DFT results

the gas-phase dissociative electron attachment e⁻ + SiEt3Cl → SiEt3 + Cl⁻ was studied in B2GP-PLYP-D3(BJ)//ωB97X-D3(BJ) (remark: not checked against measurements), where its reaction threshold energy from thermochemistry at 0 K equals 1.52 eV.
The reaction O-H* + O-W(NtBu)2(NMe2)* → (O)2W(NtBu)2* + HNMe2 (later ligand exchange; following O-H* + W(NtBu)2(NMe2)2 → O-W(NtBu)2(NMe2)* + HNMe2; the grafted W is bonded to one O and one OH of the surface) on amorphous InGaZnO4 with 6.9 OH groups per square nanometer (slab model with a 1.16 nm² lateral cell) was studied in RPBE//r2SCAN+rVV10 (remark: not checked against measurements; one patch of a glass that a learned potential made), where its reaction energy to the separated products equals -0.59 eV and its ΔE(ads. products), pre-desorption reaction energy equals 0.69 eV.
Within rev-vdW-DF2, AlI3 on the Al/Co-terminated (110) surface of CoAl (remark: this method missed its lab check on binding energies; an adsorbate has partly split) is found to have a Gibbs free energy change on adsorption (harmonic) at 200 °C and 10 Pa of -2.17 eV, a Gibbs free energy change on adsorption (harmonic) at 300 °C and 10 Pa of -1.90 eV and a Gibbs free energy change on adsorption (harmonic) at 400 °C and 10 Pa of -1.63 eV.
Within HSE06 on r2SCAN+rVV10 geometries, wurtzite ZnO with Ca on 25% of the cation sites ((0001) film at -3% biaxial strain, one quasi-random Zn36Ca12O48 cell) (remark: this method missed its lab check) is found to have a theoretical VBM–CBM gap (counting any defect levels) of 3.1 eV.
Within DFT (r2SCAN), interstitial oxygen atom at a 90° Shockley partial dislocation in Si (silicon) in Fd-3m, no. 227 (Burgers vector 1/6⟨112⟩, line along ⟨110⟩, glide plane (111), core structure: glide set, with the double-period reconstruction, one defect per 15.4 Å of line) is found to have a dNN(O), bulk, q = 0 of 1.61 Å, a Löwdin atomic charge on O in the bulk (q = 0) of -0.81 e and a relaxation volume in the bulk, charge state 0 of 12.3 Å³.
Within transition-state theory on optB88-vdW//r2SCAN+rVV10, the reaction HfCl4 → HfCl3* + Cl* at a full inhibitor layer of butylphosphonic acid (bound by BuPO3H2 → PC4H10O3* + ½ H2; 5.9 per nm²) on clean Mo(110) (10 Pa gas pressure, 1.54 nm² cell) (remark: not checked against measurements; a higher saddle may lie on the way; a product has no bond to the surface, and might desorb; an inhibitor lifts off the surface, over an unknown barrier; from a constrained structure, not a true saddle; includes a rearrangement of the surface; the inhibitors move aside, over an unknown barrier; the product can fall back, so it assumes a further step that takes 1 s; the top may be a constrained point on the way into the layer; with estimated vibrations) is found to have a log10(net TOF / s⁻¹) at 150 °C, without competing reactions of -12.7, a log10(net TOF / s⁻¹) at 250 °C, without competing reactions of -10.4 and a log10(net TOF / s⁻¹) at 350 °C, without competing reactions of -10.4.
An O atom (bonded to 1 In and 3 Zn at 1.94 to 2.15 Å) in amorphous mixed oxide of indium, gallium and zinc in the atomic proportions 1:2:1 (pristine, quenched model 3) was studied in HSE06 on r2SCAN geometries (remark: such values missed their lab check; a learned potential made the glass), where its ¹⁷O QCC (C_Q) equals -1.60 MHz.
Within r2SCAN+SOC, TiIrSi in Pnma, no. 62 (at the r2SCAN equilibrium geometry, lattice constants ordered b < a < c) is found to have a ballistic conductance per unit area across the (111) plane of 0.398 ×10¹⁵ S/m².
an isolated neutral Pt–Au atom pair (energetically lowest electronic state obtained) was studied in scalar-relativistic r2SCAN, where its highest occupied orbital eigenvalue εH at 1.6 Å equals -4.62 eV, its highest occupied orbital eigenvalue εH at 1.8 Å equals -4.93 eV, its highest occupied orbital eigenvalue εH at 2 Å equals -5.17 eV, its highest occupied orbital eigenvalue εH at 2.2 Å equals -5.26 eV and its highest occupied orbital eigenvalue εH at 2.4 Å equals -5.24 eV.
acidic Ga–As hydrolysis (cluster: Ga(OH)2(H2O)-AsH2, model for: GaAs, etchant: aq. H3O⁺) (1 M etchant, +2 explicit H2O, hydrolytic cleavage) was studied in PBE0-D3(BJ)/SMD//B3LYP-D4 (remark: this method missed its lab check; in ωB97M-V/SMD it lies below a neighboring minimum, so is no barrier from that side; includes the metal's uptake of water; the metal may hold too few waters), where its Gibbs energy at 25 °C of the second transition state, where the gallium–arsenic bond breaks, referenced to infinitely separated reactants equals 6.2 kJ mol⁻¹.
Within harmonic transition-state theory on optB88-vdW//rev-vdW-DF2, CpTiCl3* + AlCl3* → CpTiCl2* + AlCl4* on the Al-terminated γ-TiAl(110) surface (remark: the same calculation in rev-vdW-DF2 missed its lab check on barriers; DFT didn't follow the whole path; further bonds break past the saddle) is found to have a log10 of the forward rate constant in site⁻¹ s⁻¹ at 200 °C and unit coverages of 8.0, a log10 of the forward rate constant in site⁻¹ s⁻¹ at 300 °C and unit coverages of 8.5, a log10 of the forward rate constant in site⁻¹ s⁻¹ at 400 °C and unit coverages of 8.9 and a log10 of the reverse rate coefficient in s⁻¹ per surface site at 300 °C, for unit coverages of the reacting species of 5.8.
6L MoSe2 (AbA/BcB/AbA/BcB/AbA/BcB) (stacking written from the bottom layer up, anion sites capitalized) was studied in DFT-LDA (remark: not checked against measurements), where its valence band edge referenced to the upper vacuum level equals -5.202 eV and its CBM vs. vacuum (top surface) equals -4.402 eV.
ZrO2 with the monoclinic P21/c structure, Mg acceptors on 3.12% of the cation sublattice, O-site vacancies (1.56%) providing charge compensation (εxx = εyy = 0% referred to the polar phase's (111) plane, this phase's own lowest-energy orientation, one SQS realization, Zr31MgO63) was studied in r2SCAN+rVV10 (remark: the monoclinic phase is strongly distorted), where its Mg effective coordination number equals 4.8, its mean Mg bond length equals 2.083 Å, its Zr effective coordination number equals 6.2, its mean Zr bond length equals 2.131 Å, its O effective coordination number equals 3.2 and its mean O bond length equals 2.132 Å.
B_Ge in α-quartz germanium dioxide in P3121, no. 152 (charge 0, spin 1/2, about C1 symmetry, nucleus: Ge with 4 O at 1.74 Å, 4.43 Å from the atom with the most spin) was studied in hybrid DFT (HSE06), where its CQ(⁷³Ge) equals 8.97 MHz, its EFG asymmetry parameter η equals 0.72 and its Voronoi spin population of the atom equals 0.000 electrons.
Within ωB97M-V/C-PCM//B3LYP-D4, H3O⁺-assisted Si–O bond scission by HF in the hafnium silicate cluster Si(OH)3-OHf(OH)3 in water (3 more waters included explicitly, 1 mol dm⁻³ etchant with its components already associated, proceeds associatively) (remark: this method missed its lab check; the change with temperature is unreliable; the metal has fewer neighbors than in many solids, so may react far more easily than its film; the metal may hold too few waters; forms with a further bridge, which can be much lower, were left out) is found to have a log₁₀(k_TST/s⁻¹) per bond (80 °C, [preassociated etchant] = 1 M) of 4.7.
Within DFT (r2SCAN), Al0.75Sc0.25N (wurtzite, compensated vacancies, cation sites 4.17% vacant, N sites 4.17% vacant) (cell relaxed to zero stress, single Al34Sc12N46 SQS, lowest-energy polarization inversion path found with no imposed uniformity, 48 f.u.) (remark: not checked against measurements) is found to have a ferroelectric switching barrier of 52.2 meV per formula unit.
O2 on S's site in free-standing monolayer 1T-PtS2 was studied in r2SCAN+rVV10, where its stable defect charge q (EF = midgap) equals 0.00 e.
Rh adatom on Rh(111), 3% biaxial compression was studied in RPBE (remark: not checked against measurements), where its adatom migration barrier for hopping in the most favorable direction equals 0.144 eV.
a bilayer of H-WSTe (Te-W-S from the bottom) on MoSe2 midway between AbA BcB and AbA CaC stacking (anion positions in capital letters, lowest plane first, strained to remove the lattice mismatch) was studied in rev-vdW-DF2 (remark: not checked against measurements; sensitive to the choice of valence shells), where its total energy referenced to the AbA BcB-stacked structure equals 11.46 meV per unit cell and its interlayer separation measured between the facing planes of atoms equals 3.476 Å.
Within scalar-relativistic PBE0, an isolated neutral Ni–As atom pair (lowest-lying state found, central collision (b = 0), energy in the centre-of-mass frame) (remark: not checked against measurements) is found to have a distance of closest approach at 1 eV of 1.687 Å, a distance of closest approach at 3 eV of 1.595 Å, a distance of closest approach at 10 eV of 1.430 Å, a distance of closest approach at 30 eV of 1.227 Å, a distance of closest approach at 100 eV of 0.994 Å and a distance of closest approach at 300 eV of 0.785 Å.
The reaction HfCl4 → HfCl3* + Cl* at a full inhibitor layer of butyl(dimethylamino)dimethylsilane (bound by SiMe2(nBu)(NMe2) → SiC8H20N* + ½ H2; 1.3 per nm²) on clean Cu(111) (1.48 nm² of surface per supercell) was studied in optB88-vdW//r2SCAN+rVV10 (remark: not checked against measurements; the top may be a constrained point on the way into the layer), where its TS energy relative to separated reactants equals -0.69 eV and its change in transition-state energy due to the inhibitor (inhibited − uninhibited, most favorable site on each) equals 0.02 eV.
the bcc W(110) / 7 O atoms per nm² / bcc W(110) junction (listed from the bottom up, close-packed rows parallel) was studied in PBEsol+SOC + Landauer transport (remark: the same calculation in r2SCAN missed its lab check on sharp joins of pure metals; an idealized interface), where its RA equals 1.10 fΩ m², its average electron reflection coefficient equals 45.0 % and its Landauer conductance per unit cross-sectional area equals 0.4102 ×10¹⁵ S/m².
Within r2SCAN+rVV10, Pca2_1 Hf0.5Zr0.5O2:Nb with 12.5% Nb and 3.12% charge-compensating vacancies, both on the cation sublattice (relaxed lattice parameters and positions (zero stress), one Zr14Hf13Nb4O64 SQS, no configurational averaging) (remark: not checked against measurements) is found to have an arithmetic mean of the Voigt and Reuss bulk moduli of 183 GPa and a shear modulus (Voigt–Reuss–Hill average) of 103 GPa.
Within DFT (r2SCAN), substitutional hydrogen on an oxygen site, H_O, in amorphous indium gallium zinc oxide (In:Ga:Zn = 4:2:3) (H attached to In (1.89 Å) and a second In (2.00 Å), 2.77 Å from the closest O, charge state q = +1) (remark: a learned potential made the glass; this method's wavenumbers just missed their lab check) is found to have a highest harmonic wavenumber of H of 1248 1/cm and a Bader net charge on hydrogen of -0.45 e.